| Compound | Space group | Theory | Result |
|---|---|---|---|
| SrRu2Sb2 | I4/mmm | r²SCAN | quadrupole coupling size (Ru) 2.54 MHz; highest NQR line (Ru) 0.761 MHz; field gradient Vzz (Sb) 14.9 ×10²¹ V/m²; field gradient's asymmetry (Sb) 0.00; quadrupole coupling size (Sb) 196 MHz; highest NQR line (Sb) 58.7 MHz |
| Bi2 Rb3 Sc1 Se6 | C2/m, No. 12 | r2SCAN+rVV10 | quadrupole coupling size (Sc) 3.12 MHz; highest NQR line (Sc) 0.660 MHz |
| Ca1 Mn1 Se2 | R3̄m, No. 166 | r²SCAN | quadrupole coupling size (Mn) 3.98 MHz; highest NQR line (Mn) 1.19 MHz; field gradient Vzz (Se) -1.68 ×10²¹ V/m²; field gradient's asymmetry (Se) 0.13 |
| LaMnSb3 | Pbcm | r2SCAN+rVV10 | quadrupole coupling size (Mn) 2.41 MHz; highest NQR line (Mn) 0.671 MHz |
| C₁₆H₁₃BrO₂S | P1̄, No. 2 | r2SCAN+rVV10 | quadrupole coupling size (Br) 553 MHz; highest NQR line (Br) 277 MHz |
| Ba1 Ni1 Pd1 Sb2 | I4̄m2, No. 119 | r²SCAN | quadrupole coupling size (Ni) 1.22 MHz; highest NQR line (Ni) 0.610 MHz; field gradient Vzz (Pd) 1.63 ×10²¹ V/m²; field gradient's asymmetry (Pd) 0.00; quadrupole coupling size (Pd) 26.1 MHz; highest NQR line (Pd) 7.82 MHz |
| Ag2 Fe1 O4 | Fddd, No. 70 | r2SCAN+U | quadrupole coupling size (O) 6.16 MHz; highest NQR line (O) 1.76 MHz |
| Br4 Ga1 Hg2 K1 | Fddd, No. 70 | r2SCAN+rVV10 | quadrupole coupling size (Ga) 3.52 MHz; highest NQR line (Ga) 1.95 MHz; field gradient Vzz (Br) 36.1 ×10²¹ V/m²; field gradient's asymmetry (Br) 0.14; quadrupole coupling size (Br) 270 MHz; highest NQR line (Br) 135 MHz |
| Bi1 C1 Mg1 Sc2 | P4/mmm, No. 123 | r²SCAN | quadrupole coupling size (Bi) 130 MHz; highest NQR line (Bi) 21.6 MHz |
| Cl1 H1 O1 Ra1 | Pnma, No. 62 | r²SCAN | quadrupole coupling size (Cl) 2.15 MHz; highest NQR line (Cl) 1.10 MHz |
| Al1 Pt2 Zr2 | P4/mbm, No. 127 | r²SCAN | quadrupole coupling size (Al) 5.69 MHz; highest NQR line (Al) 1.71 MHz |
| Bi2 Ni1 O8 Os1 | P1̄, No. 2 | r2SCAN+U | quadrupole coupling size (Ni) 34.1 MHz; highest NQR line (Ni) 17.2 MHz |
| Ba2MgAu3In4 | P-4m2 | r²SCAN | quadrupole coupling size (Mg) 3.86 MHz; highest NQR line (Mg) 1.16 MHz |
| Hf2 Nb1 Zn1 | P4/mmm, No. 123 | r²SCAN | quadrupole coupling size (Nb) 32.0 MHz; highest NQR line (Nb) 5.33 MHz; field gradient Vzz (Zn) -0.86 ×10²¹ V/m²; field gradient's asymmetry (Zn) 0.00; quadrupole coupling size (Zn) 2.54 MHz; highest NQR line (Zn) 0.761 MHz |
| Cu2 O4 Sb2 Se2 Zr1 | I4/mmm, No. 139 | r²SCAN | quadrupole coupling size (Zr) 3.97 MHz; highest NQR line (Zr) 1.19 MHz; field gradient Vzz (Sb) -7.49 ×10²¹ V/m²; field gradient's asymmetry (Sb) 0.00; quadrupole coupling size (Sb) 98.3 MHz; highest NQR line (Sb) 29.5 MHz |
| NiTi2Te4 | C2/m | r²SCAN | quadrupole coupling size (Ti) 9.46 MHz; highest NQR line (Ti) 1.96 MHz |
| Ba1 O4 Pd1 Sr1 | I4mm, No. 107 | r²SCAN | quadrupole coupling size (Sr) 7.84 MHz; highest NQR line (Sr) 1.31 MHz |
| SrPtZn2 | Pnma | r²SCAN | quadrupole coupling size (Zn) 29.8 MHz; highest NQR line (Zn) 8.59 MHz |
| As2 Bi2 Ti5 | Cmce, No. 64 | r²SCAN | quadrupole coupling size (As) 12.8 MHz; highest NQR line (As) 6.58 MHz |
| Ca1 Ir1 Ti1 | P4/nmm, No. 129 | r²SCAN | quadrupole coupling size (Ti) 15.7 MHz; highest NQR line (Ti) 3.37 MHz |
| Br6 K1 Ti2 | C2/m, No. 12 | r2SCAN+U+rVV10 | quadrupole coupling size (Ti) 29.8 MHz; highest NQR line (Ti) 6.11 MHz |
| Ga1 Mg4 Sn4 | I4/mmm, No. 139 | r²SCAN | quadrupole coupling size (Ga) 5.78 MHz; highest NQR line (Ga) 2.89 MHz; field gradient Vzz (Sn) 7.02 ×10²¹ V/m²; field gradient's asymmetry (Sn) 0.59 |
| Cu1 In2 Ti1 | P4/mmm, No. 123 | r²SCAN | quadrupole coupling size (Cu) 12.5 MHz; highest NQR line (Cu) 6.25 MHz; field gradient Vzz (In) 12.5 ×10²¹ V/m²; field gradient's asymmetry (In) 0.27; quadrupole coupling size (In) 233 MHz; highest NQR line (In) 38.5 MHz |
| VMo14Cr | P4/mmm | r²SCAN | quadrupole coupling size (Cr) 1.13 MHz; highest NQR line (Cr) 0.567 MHz |
| BaCuAgSb2 | P4/nmm | r2SCAN+rVV10 | quadrupole coupling size (Cu) 10.2 MHz; highest NQR line (Cu) 5.11 MHz; field gradient Vzz (Ag) -0.69 ×10²¹ V/m²; field gradient's asymmetry (Ag) 0.00 |
| 1:2 ordered perovskite Ba₃CaTa₂O₉ | - | r²SCAN | quadrupole coupling size (Ta) 364 MHz; highest NQR line (Ta) 78.0 MHz |
| B4 Sc1 Ti1 | Immm, No. 71 | r²SCAN | quadrupole coupling size (Ti) 15.0 MHz; highest NQR line (Ti) 3.20 MHz; field gradient Vzz (B) 0.49 ×10²¹ V/m²; field gradient's asymmetry (B) 0.13; quadrupole coupling size (B) 0.477 MHz; highest NQR line (B) 0.239 MHz |
| As1 Ge1 Ni1 | Pmn2₁, No. 31 | r²SCAN | quadrupole coupling size (Ge) 45.2 MHz; highest NQR line (Ge) 7.28 MHz; field gradient Vzz (As) 14.4 ×10²¹ V/m²; field gradient's asymmetry (As) 0.39; quadrupole coupling size (As) 108 MHz; highest NQR line (As) 55.3 MHz |
| Li3AlAs2 | Ibam | r²SCAN | quadrupole coupling size (As) 55.9 MHz; highest NQR line (As) 28.0 MHz |
| Ba1 Ni1 Rh1 Sb2 | I4̄m2, No. 119 | r²SCAN | quadrupole coupling size (Ni) 1.53 MHz; highest NQR line (Ni) 0.763 MHz; field gradient Vzz (Rh) 2.33 ×10²¹ V/m²; field gradient's asymmetry (Rh) 0.00; field gradient Vzz (Sb) 16.0 ×10²¹ V/m²; field gradient's asymmetry (Sb) 0.14 |
| Al2 Au1 Ba1 Sn1 | I4mm, No. 107 | r²SCAN | quadrupole coupling size (Al) 8.39 MHz; highest NQR line (Al) 2.51 MHz |
| Zr3NbPd2 | P4/mmm | r²SCAN | quadrupole coupling size (Pd) 81.6 MHz; highest NQR line (Pd) 24.5 MHz |